LaAuZn₂Al (#44) | PET-OMat-S (machine-learned potential) | ΔHf -0.5 eV per atom
BaLa2Pt3Sn3 (R32) | HSE | calculated E_gap 0.0 eV